Ba3SrBi2O9 (P-3m1) was studied in PBEsol, where its density ρ equals 7.119 g/cm3, its average nearest-neighbor distance equals 2.275 angstrom, its length of lattice vector a equals 6.109 angstrom, its unit-cell edge length c equals 7.662 angstrom and its average distance from the Bi site to its 6 nearest neighbors equals 2.105 angstrom.